Calculated properties

LDA run on a (110) superlattice of perovskite SrTiO3 and CaTiO3, 1 and 3 cation planes in turn, stress-free, space group Pcc2, pseudocubic axes a ≤ b, single domain at 0 K and fixed strain (remark: the same calculation in r2SCAN+rVV10 missed its lab check; the cell is polar, so this may be a frozen ferroelectric's response; omits the quantum motion that keeps real SrTiO3 non-polar) finished: mean static permittivity = 111, static permittivity normal to the layers = 138, static permittivity along a = 141, static permittivity along b = 141, static permittivity along c = 50.6
r2SCAN+rVV10 run on glassy GeS2, one NH3 molecule, at one cell's bottleneck, in a ring of 9 Ge and 9 S atoms, centred 2.21 Å from the nearest atom of the undisturbed glass, closest contact N to Ge 2.17 Å (remark: not checked against measurements; a learned potential made the glass; a lower path may be missing; the top is approximate, as no saddle converged) finished: barrier to permeation (highest point of the easiest path through the glass, relative to the free gas) = -0.18 eV, barrier to diffusion (highest point of the easiest path through the glass, relative to the lowest site) = 1.08 eV, zero-point correction to the barrier to permeation = 0.12 eV
PBEsol ΔSCF on r2SCAN+rVV10 geometries run on Ir(111), with a quarter layer of O in fcc hollows (2×2), surface O atom (bonded to C of the adsorbate; 2.3 Å above the adsorbate-free surface's top heavy atom) beside reacted Cr(CO)6 (split into C4CrO4 (on Ir), CO2 (with O from the slab, with no bond to the surface) and CO (on Ir)), coverage 0.98 per nm² (remark: its lab check passed, but had no case like this; other products may be lower) finished: core-level O 1s binding energy (from the Fermi level, calibrated to one measured line) = 533.38 eV
r²SCAN run on amorphous InGaO_x (In/Ga = 1/2), Ga atom (with a share of the trapped electrons; neighbours O at 1.84, 1.95 and 2.05 Å; nearest metal Ga at 2.63 Å; 1.49 Å from the defect) at an O vacancy (charge 0; the missing O was bonded to 3 Ga; nearest metals Ga at 1.5 Å, Ga at 1.5 Å, Ga at 2.4 Å, Ga at 3.0 Å and Ga at 3.0 Å) (remark: a learned potential made the glass) finished: gain of s electrons in the atom's sphere (relative to the same atom without the defect) = 0.13
r²SCAN run on bcc Mo Σ5 (210)[001] symmetrical tilt grain boundary with Au impurity, 1 solute atom per 0.89 nm² (remark: this method missed its lab check) finished: segregation energy from a substitutional site in bulk Mo (negative if bound) (most stable site) = -1.36 eV
r²SCAN run on amorphous GaZnO_x (Ga/Zn = 1/5), O atom (neighbours Zn at 1.78 Å (which has 3 O), Zn at 1.91 Å (4 O), Zn at 1.91 Å (4 O); 3.05 Å from the defect) at an O vacancy holding one H (charge +1; as H on metal; the missing O was bonded to 1 Ga and 2 Zn; nearest metals Ga at 1.8 Å, Zn at 1.9 Å, Zn at 2.4 Å, Zn at 3.3 Å and Zn at 3.6 Å) (remark: such values missed their lab check; a learned potential made the glass) finished: quadrupole coupling C_Q of ¹⁷O = 3.88 MHz, field-gradient asymmetry η = 0.82
rev-vdW-DF2 run on AlH(CH3)2Cl* on Al-terminated Ni2Al3(10-11) finished: shortest bond from adsorbate Cl to surface Al = 2.40 Å, shortest bond from adsorbate H to surface Al = 1.70 Å, Al-C bond length within the adsorbate = 1.96 Å, Al-Cl bond length within the adsorbate = 2.31 Å, Al-H bond length within the adsorbate = 1.70 Å
r2SCAN+rVV10 run on ferroelectric orthorhombic (Pca2_1) Hf0.5Zr0.5O2 with 3.12% uncompensated oxygen vacancies (per O site), (001)-oriented film, ε = -2% (biaxial), one Hf16Zr16O62 special quasirandom structure, monodomain, x1 along the long cell axis, x3 along P referenced to fluorite (remark: not checked against measurements) finished: piezoelectric constant d33,f of a clamped film (along its normal) = -3.29 pm/V
ωB97X-D3(BJ) run on gaseous Mo(C2Me2)(CO)5, name: (2-butyne)pentacarbonylmolybdenum finished: Hirshfeld charge on the Mo atom = 0.20 e, Hirshfeld charge on the 2-butyne ligand = 0.10 e, least positive Hirshfeld charge on one carbonyl ligand = -0.11 e, most positive Hirshfeld charge on one carbonyl ligand = -0.05 e
r2SCAN+rVV10 run on Ge(111) with a monolayer of Br (one on each outermost Ge atom), etch step (*Ge)3GeBr + HF(g) → (*Ge)2GeBrF + *GeH (HF breaking the Ge-Ge back bond), periodic slab with a lateral area of 1.25 nm² (remark: this method missed its lab check on barriers; a higher saddle may lie on the way; other bonds change too; the product probably lies well above its usual form) finished: reverse barrier = 1.00 eV
GGA-PBEsol run on (10-10) surface of GaN with one NH2 group bonded to each outermost gallium and one hydrogen atom to each outermost nitrogen, band of the scissor of NH2 bonded to Ga (2 modes per cell) at the reacting site after the step N-H* + HfCl4 → N-HfCl3* + HCl, lateral cell size 1.0 nm² (remark: not checked against measurements; the product may have lower forms) finished: infrared intensity (per cell, field normal to the surface) = 6.2 km/mol
LAK ΔSCF on r2SCAN geometries run on TaC(001)/m-HfO2(001)/TaC(001) stack, Ta atom (bonded to 5 C at 2.15 to 2.29 Å; 2.4 Å from the defect's centre; 4.4 Å into the electrode from the electrode's outer plane) at a C vacancy (4.4 Å into the electrode from the electrode's outer plane) in a stack (remark: atoms' shifts narrowly missed their lab check; one small model of the interface; the stack has a lower, rebuilt form) finished: core-level Ta 4f binding-energy shift (relative to the same atom without the defect) = -0.23 eV
r²SCAN run on 4H-carborundum, boron substituting for carbon complexed with a silicon vacancy (BC–VSi), hk configuration, C(h) and Si(k) sites, total magnetic moment 1 μ_B for q = -2 and 0 μ_B for q = -3 (remark: the same atoms are lower as another defect; this method missed its lab check) finished: transition level above valence band (-2/-3) = 2.30 eV, transition level below conduction band (-2/-3) = 0.31 eV
r²SCAN run on amorphous InZnO_x (In/Zn = 1/5), Zn atom (bonded to 4 O; 3.72 Å from the defect) at interstitial H (charge -1; as H on metal; nearest metals Zn at 1.7 Å, Zn at 1.7 Å, Zn at 2.1 Å, Zn at 2.6 Å and In at 3.1 Å) (remark: such values missed their lab check; a learned potential made the glass; usually not the lowest form at this charge) finished: quadrupole coupling C_Q of ⁶⁷Zn = 24.1 MHz, field-gradient asymmetry η = 0.72
LC-ωPBE run on SiO2 on Si0.75Ge0.25(110) strained to Si, Si dangling bond (backed by three Si, a centre of the Pb family) near the interface, 0.9 Å into the Si0.75Ge0.25 from interface 1, total charge 0, reaction: Si• + HF → Si-F + H (remark: one path at one site in one model; not checked against measurements) finished: reaction energy from separated reactants to separated products = 0.18 eV
HSE06 + one-dimensional multiphonon theory run on wurtzite aluminium nitride (P6_3mc), phosphorus substituting for aluminum (PAl), total magnetic moment 1 μB for q = +1 and 0 μB for q = 0, metastable configuration at q = 0 (remark: one charge is never the lowest (negative U); the carrier changes its orbital on the way; one vibration describes it poorly; from an extrapolated curve; such values missed their lab check badly, and real capture can be far faster) finished: direct multiphonon capture cross-section at 300 K (electron capture at charge +1) = 9.3e-14 cm², direct multiphonon capture cross-section at 150 K (electron capture at charge +1) = 2e-13 cm², direct multiphonon capture cross-section at 450 K (electron capture at charge +1) = 5.7e-14 cm², direct multiphonon capture coefficient at 300 K (electron capture at charge +1) = 2e-06 cm³/s, activation energy of the capture cross-section near 300 K (electron capture at charge +1) = -0.03 eV
DLPNO-CCSD(T)/CBS//B3LYP-D4 plus ωB97M-V/SMD solvation run on aqueous Si–Si bond cleavage in SiH(SiH3)F-SiH3 (a cluster model of silicon) by H2O with the assistance of NH3, microsolvated by 3 extra waters, 1 mol/L etchant, associative route, not the most favorable path found (remark: this method missed its lab check) finished: Gibbs energy barrier at 25 °C (largest rise from the reactants or any minimum reached first) = 69.6 kJ/mol
PBEsol on r2SCAN geometries run on Bi-for-Ti substitution in amorphous Ti47N33O20, sample mean, one value per site (remark: not checked against measurements; a learned potential made the glass; only 2 sites gave a value; sites were chosen for an easy hop of the host's atom) finished: binding energy to a neighbouring Ti vacancy (positive if they attract) = 0.41 eV
r2SCAN+rVV10 run on fluorine-modified bixbyite In2O3(111) with bridging fluorine at an areal density of 3.4 atoms/nm², etch step *InF + *O + HF(g) + HF(g) → *InF-F + *O-H + HF(g) (HF splitting its H-F bond over InF and O, with a second HF as the proton's relay), at a site with one In that starts bonded to O at 2.15, O at 2.16, O at 2.20, O at 2.25, O at 2.27 and F at 2.28 Å, 1.78 nm² cell finished: change in the cell's outward dipole (after the step, with any gaseous product gone, from the surface before the step) = -0.18 e Å
PW6B95-D3(BJ)//ωB97X-D3(BJ) run on intermediate in the gas-phase ligand metathesis W(CH3)3F3 + Al(CH3)3 → W(CH3)4F2 + Al(CH3)2F, S = 0, new bonds formed and old bonds not yet broken (remark: not checked against measurements) finished: enthalpy at 298 K relative to the separated reactants = -84.9 kJ/mol
BEEF-vdW on rev-vdW-DF2 geometries run on bare tetragonal SrTiO3(001), SrO-ended, ordered monolayer of the thiol C10H5F17S (R-SH → RS* + H*, R = 1H,1H,2H,2H-perfluorodecyl, H* on a surface anion) (remark: not checked against measurements; a small difference, which magnifies errors) finished: reaction energy per added molecule (on going from 1.65 to 2.20 per nm², negative if favourable) = -2.1 eV, reaction energy per added molecule (on going from 2.20 to 3.30 per nm², negative if favourable) = -1.5 eV
DD-r2SCAN run on monoclinic zirconium oxide, fluorine substituting for oxygen complexed with germanium substituting for zirconium (FO–GeZr), ground-state structure at each charge state q (remark: not checked against measurements) finished: lowest principal value of the elastic dipole (positive if it expands the crystal) (charge +1, Fermi level at the valence band top) = -8.5 eV, middle principal value of the elastic dipole (positive if it expands the crystal) (charge +1, Fermi level at the valence band top) = -6.8 eV, highest principal value of the elastic dipole (positive if it expands the crystal) (charge +1, Fermi level at the valence band top) = 5.5 eV
optB88-vdW//rev-vdW-DF2 run on the reaction HCOOH* → COOH* + H* on Ru(0001) precovered with 1.9 chd per nm², 1.59 nm² cell, chd: 1,3-cyclohexadiene (remark: the same calculation in rev-vdW-DF2 missed its lab check on clean surfaces' barriers; the clean surface's cell may differ in width) finished: energy of the transition state less that on the clean surface, both relative to the gas = 0.00 eV
HSE run on Cl on O's site in amorphous InGaZnO4 (cooled at 270 K/ps), at an O site originally bonded to Ga at 1.84 Å, Zn at 2.05 Å, In at 2.14 Å, Zn at 2.18 Å (remark: a learned potential made the glass; not checked against measurements; one site in one model; includes a lasting rearrangement of the glass) finished: reaction energy of filling the O vacancy (negative if favourable) (from ½Cl2, charge 0 when empty and +1 when filled, Fermi level at the conduction band minimum) = -1.80 eV, reaction energy of filling the O vacancy (negative if favourable) (from ½Cl2, charge +2 when empty and +1 when filled, Fermi level at the conduction band minimum) = -2.98 eV
dielectric-dependent range-separated hybrid r2SCAN run on Zr substitution at Mo paired with a neighbouring H adatom, free-standing 2D 2H-MoSe2 (remark: a charge is only barely stable) finished: most stable charge with Fermi level in mid gap = -1 e, highest stable charge = 1 e, lowest stable charge = -1 e
r2SCAN+rVV10//rev-vdW-DF2 run on CH2C(CH2)NC adsorbed on Ni-terminated δ-Ni2Si(100) (axes b < a < c) precovered with 7.6 Si per nm², 1.05 nm² cell (remark: the same calculation in rev-vdW-DF2 missed its lab check on clean surfaces) finished: formation energy (against CH4(g), NH3(g) and H2(g)) = 5.84 eV, change in adsorption energy from the clean surface (positive if weaker) = 0.47 eV
HSE06 on r2SCAN+rVV10 geometries run on layered hexagonal (held flat) GaN with Ca on 8.33% of the cation sites and Zr on 8.33% of the cation sites, clamped to the wurtzite phase's (0001) plane at 0% biaxial strain, one quasi-random Ga40Ca4Zr4N48 cell (remark: this method missed its lab check) finished: theoretical band gap (counting any defect levels) = 2.73 eV
PBEsol on r2SCAN geometries run on cubic nickel monoaluminide (Pm-3m), yttrium substituting for nickel (YNi) (remark: not checked against measurements; may not be converged with the cell's size) finished: solution energy (against bulk Y and bulk Ni) = 3.76 eV
HSE06 on r2SCAN+rVV10 geometries run on AgAlP2Se6 monolayer isostructural with monolayer CuInP2S6, P up, relaxed from a polar starting geometry (remark: not checked against measurements; it has no polar well) finished: theoretical band gap = 2.46 eV
r2SCAN on r2SCAN+rVV10 geometries run on clean (111) surface of aluminum, reacted MoF6 (split into F4Mo (on Al) and 2 × F (on Al)), adsorbate coverage of 0.91 per nm² (remark: other products may be lower) finished: work function with the adsorbate = 4.98 eV
r²SCAN run on hexagonal dipalladium silicide (P-62m), helium trapped by the palladium vacancy, symmetry-distinct Pd site of lowest energy, 5 He–Si and 12 He–Pd contacts (remark: not checked against measurements) finished: binding energy of interstitial He to the vacancy (positive if they attract, without zero-point energy) = 1.38 eV, binding energy of interstitial He to the vacancy (positive if they attract, with zero-point energy) = 1.38 eV
DD-r2SCAN + one-dimensional multiphonon theory with HSE06 coupling run on HfZrO4 (Pc), Rh on Hf's site, net spin 1 μB at charge -4 and 0 μB at charge -5, in a metastable form at charge -4 (remark: it has rearranged away from the named sites; one charge is never the lowest (negative U); the repulsion is overstated; such values missed their lab check badly, and real capture can be far faster) finished: direct multiphonon capture cross-section at 300 K (electron capture at charge -4) = 2.8e-21 cm²